Simulation summary

r2SCAN run on tetragonal LaRhAl₅ (#123), zinc replacing aluminum (Zn_Al) (3-fold site), 1 in 20 finished: cell length a = 4.362 Å, c lattice constant = 7.115 Å, mean distance between the dopant and its 3 nearest neighbours = 2.629 Å, relative variation of the volume per atom = 0.139 %
r2SCAN run on cubic V₆WGe (#200), molybdenum replacing tungsten (Mo_W), 1 in 4 finished: cell length a = 4.785 Å, mean distance between the dopant and its 12 nearest neighbours = 2.668 Å, relative variation of the volume per atom = -0.119 %
r2SCAN run on Hf2MoPtSi2 (Pmc21) finished: cell length a = 3.785 Å, b-axis length = 7.742 Å, c lattice constant = 6.693 Å, crystal density = 11.92 g cm⁻³, average nearest-neighbor distance ⟨d_NN⟩ = 2.559 Å, minimum nearest-neighbour distance = 2.456 Å
rVV10 run on orthorhombic AgHS (#39), phosphorus replacing sulfur (P_S), 1 in 8 finished: cell length a = 4.873 Å, b-axis length = 7.421 Å, c lattice constant = 6.121 Å, avg. dopant–NN distance = 1.423 Å, relative variation of the volume per atom = -2.115 %
r2SCAN run on IrNi2CuAl4 (Pmm2), Au substituting for Ni (site 2 of 4), 25% Au finished: cell length a = 2.963 Å, b-axis length = 5.900 Å, c lattice constant = 11.89 Å, mean distance between the dopant and its 8 nearest neighbours = 2.645 Å, relative variation of the volume per atom = 4.208 %
r2SCAN run on kesterite CZGeS, chromium replacing germanium (Cr_Ge), 1 in 4 finished: cell length a = 5.303 Å, c lattice constant = 10.50 Å, mean distance between the dopant and its 4 nearest neighbours = 2.244 Å, relative variation of the volume per atom = -0.354 %
r2SCAN run on tetragonal Co₄NiSi₅ (#83), platinum replacing nickel (Pt_Ni), 1 in 4 (remark: doubtful: the cells may differ in a second way, such as a distortion that only some of them made, so their differences needn't come from the stated change) finished: cell length a = 6.303 Å, c lattice constant = 2.702 Å, mean distance between the dopant and its 14 nearest neighbours = 2.658 Å, relative variation of the volume per atom = 1.775 %
r2SCAN run on Zr2SSe3, P substituting for Se (site 3 of 3) in a sheet, 1 in 18 finished: cell length a = 3.763 Å, b-axis length = 6.517 Å, thickness between the outermost atoms = 3.206 Å, mean distance between the dopant and its 3 nearest neighbours = 2.549 Å, per-atom area change ΔA/A_0 = -0.913 %
r2SCAN run on rhombohedral MgMnC₂O₆ (#148), nitrogen replacing oxygen (N_O), 1 in 18 finished: cell length a = 4.674 Å, c lattice constant = 15.21 Å, avg. dopant–NN distance = 1.312 Å, relative variation of the volume per atom = -1.240 %
r2SCAN run on monoclinic GeTi₃O₈ (#10), hydrogen replacing oxygen (H_O) (site 1 of 4), 6.25% H finished: cell length a = 4.582 Å, b-axis length = 2.929 Å, c lattice constant = 9.163 Å, mean distance between the dopant and its 3 nearest neighbours = 2.069 Å, relative variation of the volume per atom = 0.578 %
r2SCAN run on PdIn (Pm-3m) finished: cell length a = 3.266 Å, crystal density = 10.54 g cm⁻³, average nearest-neighbor distance ⟨d_NN⟩ = 2.829 Å, average distance d_avg from Pd to the 8 nearest atoms = 2.829 Å; vs measured: a = 3.25 Å (B2)
PBEsol run on trigonal samarium oxysulfide (#164) finished: cell length a = 3.848 Å, c lattice constant = 6.612 Å, crystal density = 7.146 g cm⁻³, average nearest-neighbor distance ⟨d_NN⟩ = 2.419 Å, average distance d_avg from S to the 6 nearest atoms = 2.892 Å; vs measured: a = 3.885, c = 6.653 Å (powder, XRD pattern fitting), density = 6.9 g/cm³ (hexagonal)
HSE06 run on monoclinic barium indium oxide (#12), magnesium replacing indium (Mg_In), 1 in 8 finished: cell length a = 11.81 Å, b-axis length = 4.297 Å, c lattice constant = 6.360 Å, mean distance between the dopant and its 5 nearest neighbours = 2.064 Å, relative variation of the volume per atom = -1.199 %
r2SCAN run on cubic BaSr₃Pd (#221), silver replacing palladium (Ag_Pd), 12.5% Ag finished: cell length a = 6.179 Å, mean distance between the dopant and its 6 nearest neighbours = 3.180 Å, relative variation of the volume per atom = 1.240 %
r2SCAN run on rhombohedral Cd₂Zn₂Se₃Te (#160), indium replacing cadmium (In_Cd) (site 1 of 2), 1 in 8 finished: cell length a = 4.267 Å, c lattice constant = 41.92 Å, mean distance between the dopant and its 4 nearest neighbours = 2.677 Å, relative variation of the volume per atom = 1.157 %
r2SCAN run on ZrTi5N6 (P4/mmm) finished: cell length a = 3.051 Å, c lattice constant = 12.90 Å